Relaxed structures from a DFT study of the reaction CH4* → CH3* + H* on Si-terminated IrSi(011) (axes b < a < c) precovered with 8.9 CH3 per nm²

They can include metastable forms and reference structures, such as a clean host or a free molecule. Learned potentials proposed many of the starting structures, and made any amorphous part.

A slab (C14H42Ir48Si48), relaxed in rev-vdW-DF2 with the first 48 atoms held:
152
Lattice="13.176 0 0 -5.5698 11.9409 0 0 0 25" pbc="T T F"
Si 6.923 2.416 6
Si -0.296 2.818 6
Si 2.237 5.401 6
Si 8.194 5.803 6
Si -2.449 8.386 6
Si 3.507 8.788 6
Si 6.04 11.371 6
Si -1.179 11.774 6
Ir 0.398 0.6 6.788
Ir 4.62 2.107 6.788
Ir 8.888 3.585 6.788
Ir -0.066 5.092 6.788
Ir 4.201 6.571 6.788
Ir 8.423 8.078 6.788
Ir -0.485 9.556 6.788
Ir 3.737 11.063 6.788
Ir 6.696 0.194 7.05
Ir 10.963 1.672 7.05
Ir 2.009 3.179 7.05
Ir 6.277 4.657 7.05
Ir -2.677 6.164 7.05
Ir 1.59 7.643 7.05
Ir 5.812 9.15 7.05
Ir -3.096 10.628 7.05
Si 2.703 0.961 7.837
Si 8.66 1.364 7.837
Si 11.193 3.947 7.837
Si 3.973 4.349 7.837
Si 6.506 6.932 7.837
Si -0.713 7.334 7.837
Si 1.82 9.917 7.837
Si 7.777 10.319 7.837
Si 12.434 0.724 8.916
Si 5.215 1.126 8.916
Si 7.747 3.709 8.916
Si 0.528 4.111 8.916
Si 3.061 6.694 8.916
Si 9.018 7.096 8.916
Si -1.625 9.68 8.916
Si 4.331 10.082 8.916
Ir 10.131 0.415 9.704
Ir 1.222 1.894 9.704
Ir 5.444 3.401 9.704
Ir 9.712 4.879 9.704
Ir 0.758 6.386 9.704
Ir 5.025 7.864 9.704
Ir -3.929 9.371 9.704
Ir 0.339 10.849 9.704
Ir 7.503 1.48 9.926
Ir 11.793 2.95 9.92
Ir 2.81 4.482 9.864
Ir 7.114 5.939 9.87
Ir -1.866 7.462 9.928
Ir 2.42 8.925 9.938
Ir 6.627 10.445 9.946
Ir -2.261 11.911 9.939
Si 3.487 2.284 10.662
Si 9.518 2.636 10.673
Si -1.196 5.264 10.675
Si 4.816 5.62 10.661
Si 7.302 8.232 10.687
Si 0.143 8.605 10.69
Si 2.613 11.228 10.697
Si -4.538 11.587 10.691
Si 0.103 2.031 11.868
Si 6.028 2.432 11.875
Si 8.584 5.026 11.879
Si 1.334 5.426 11.88
Si 3.912 7.998 11.863
Si -3.321 8.445 11.873
Si -0.765 10.97 11.882
Si 5.172 11.405 11.88
Ir 2.095 3.223 12.43
Ir 6.265 4.733 12.401
Ir 4.076 1.265 12.641
Ir 11.007 1.722 12.642
Ir 8.322 2.733 12.626
Ir -0.624 4.226 12.641
Ir -2.665 6.236 12.625
Ir 1.65 7.664 12.648
Ir 6.702 0.251 12.671
Ir 3.665 5.727 12.658
Ir 7.889 7.263 12.678
Ir -0.991 8.687 12.68
Ir 5.808 9.185 12.658
Ir 3.191 10.238 12.685
Ir -3.037 10.677 12.676
Ir 7.492 11.699 12.675
Si 9.041 0.557 13.617
Si 1.794 1.027 13.577
Si 4.308 3.548 13.568
Si 10.211 3.955 13.582
Si -0.323 6.441 13.605
Si 5.663 6.808 13.599
Si 8.142 9.503 13.636
Si 0.911 9.892 13.64
C -3.144 6.836 14.637
C 2.417 7.334 14.636
C 5.166 9.659 14.646
C 6.237 0.936 14.66
C 11.764 1.665 14.659
H -0.546 2.333 14.746
H 4.065 9.812 14.717
C -2.332 10.559 14.699
H 6.565 1.979 14.774
H 2.698 6.275 14.808
H -2.912 7.896 14.763
H 3.303 7.95 14.807
H -1.455 11.202 14.807
H 12.098 0.646 14.922
H 5.152 0.916 14.862
H 8.957 6.699 14.861
H -2.024 9.538 14.971
H 5.627 10.599 14.965
H 6.721 0.328 15.422
H 11.019 1.971 15.394
C 9.738 3.982 15.43
H -2.588 6.269 15.386
H 1.671 7.58 15.392
H 5.394 8.879 15.376
H -3.089 10.881 15.416
C 9.099 0.369 15.521
C 1.719 1.3 15.465
C 4.401 3.546 15.469
C -0.164 6.021 15.461
C 5.789 6.587 15.488
C 8.13 9.503 15.544
C 0.76 9.814 15.547
H 8.918 4.702 15.557
H 6.116 5.549 15.633
H 0.818 5.558 15.63
H 1.512 2.363 15.66
H 9.35 2.999 15.714
H -0.918 5.266 15.714
H 5.438 3.621 15.823
H 0.196 8.912 15.818
H 2.931 11.44 15.817
H 10.117 0.204 15.887
H 2.688 1.055 15.921
H 3.965 2.632 15.886
H 3.84 4.409 15.862
H 6.555 7.232 15.936
H 7.282 8.926 15.922
H 8.023 10.531 15.924
H 0.945 0.696 15.958
H 8.687 1.246 16.039
H 4.841 6.728 16.027
H -4.131 9.076 15.972
H 1.745 9.757 16.034
H 0.218 10.668 15.965
H 10.546 4.247 16.129
H -0.275 6.871 16.152
